{"compound": "gaseous Al(SiH3)3⁻", "system": "doublet, anion of: tris(silyl)aluminium", "method": "ωB97X-D3(BJ)", "center-to-ligand Al-Si separation [Å]": 2.451, "Si–Al–Si valence angle [degrees]": 111}
{"compound": "gaseous Al(SiMe3)Cl⁻", "system": "singlet, anion of: chloro(trimethylsilyl)aluminium", "method": "ωB97X-D3(BJ)", "Al–Si interatomic distance [Å]": 2.548, "Al–Cl interatomic distance [Å]": 2.293, "θ(Cl–Al–Si) [degrees]": 89}